Calculated properties

PBEsol gives HgMnTe2 (R-3m) (spin-parallel state) a unit cell dimension a of 3.810 angstrom, a c lattice constant of 23.61 angstrom, a mass per unit volume of 8.574 g/cc and an average nearest-neighbor distance of 2.820 angstrom. When Cu2HgSnS4 (stannite, I-42m) is measured, the density is 5.646 g/cm³ (300 K, X-ray). r2SCAN gives Cu2HgSnS4 (Fmm2) a unit cell dimension a of 7.903 angstrom, a unit cell dimension b of 7.909 angstrom, a c lattice constant of 10.93 angstrom, a mass per unit volume of 5.588 g/cc and an average nearest-neighbor distance of 2.358 angstrom. r2SCAN gives InGaSSe (Pmn21) (-1% biaxial strain in the (001) plane) a unit cell dimension a of 3.826 angstrom, a unit cell dimension b of 4.846 angstrom, a c lattice constant of 10.36 angstrom, a mass per unit volume of 5.112 g/cc, an average nearest-neighbor distance of 2.439 angstrom and a shortest S nearest-neighbour distance of 2.380 angstrom. HSE06 gives CrLi2Br4 (C2/m) ((010)-plane biaxial strain: -0.8%) a unit cell dimension a of 7.885 angstrom, a unit cell dimension b of 10.78 angstrom, a c lattice constant of 3.937 angstrom, a mass per unit volume of 3.833 g/cc, an average nearest-neighbor distance of 2.596 angstrom and a shortest Li nearest-neighbour distance of 2.699 angstrom. HSE06 predicts that Al7GaP2As6 (Pm) ((100)-plane biaxial strain: -2%) has a unit cell dimension a of 6.971 angstrom, a unit cell dimension b of 3.897 angstrom, a c lattice constant of 12.92 angstrom, a mass per unit volume of 3.690 g/cc, an average nearest-neighbor distance of 2.396 angstrom and a shortest Ga nearest-neighbour distance of 2.384 angstrom. r2SCAN gives Ge7Si5 (Pm) a unit cell dimension a of 5.560 angstrom, a unit cell dimension b of 3.940 angstrom, a c lattice constant of 11.83 angstrom, a mass per unit volume of 4.158 g/cc, an average nearest-neighbor distance of 2.390 angstrom and a lattice parameter β (conventional cell) of 90.00 °. HSE06+D3 predicts that Ga3Se2S (P3m1) (+0.75% biaxial strain in the (0001) plane) has a unit cell dimension a of 3.731 angstrom, an average nearest-neighbor distance of 2.421 angstrom, a shortest Ga nearest-neighbour distance of 2.371 angstrom and a distance from Ga to its farthest first-shell neighbor of 2.454 angstrom. r2SCAN gives Pd7Ta (Fm-3m) a unit cell dimension a of 7.852 angstrom, a mass per unit volume of 12.70 g/cc and an average nearest-neighbor distance of 2.776 angstrom. r2SCAN predicts that Al4CuPt3 (Pmmm) has a unit cell dimension a of 3.342 angstrom, a unit cell dimension b of 4.101 angstrom, a c lattice constant of 8.194 angstrom, a mass per unit volume of 11.19 g/cc and an average nearest-neighbor distance of 2.625 angstrom. r2SCAN predicts that Ti4Si3Ge (P2/m) has a unit cell dimension a of 4.320 angstrom, a unit cell dimension b of 3.643 angstrom, a c lattice constant of 7.574 angstrom, a mass per unit volume of 4.862 g/cc, an average nearest-neighbor distance of 2.614 angstrom and a lattice parameter β (conventional cell) of 93.43 °. r2SCAN+D3(BJ) gives TiMo3Se6Te2 (Imm2) a unit cell dimension a of 3.391 angstrom, a unit cell dimension b of 26.34 angstrom, a c lattice constant of 5.917 angstrom, a mass per unit volume of 6.691 g/cc, an average nearest-neighbor distance of 2.562 angstrom and a shortest Ti nearest-neighbour distance of 2.537 angstrom. PBEsol gives Li3Ge (Fm-3m) a unit cell dimension a of 6.159 angstrom, a mass per unit volume of 2.657 g/cc and an average nearest-neighbor distance of 2.667 angstrom.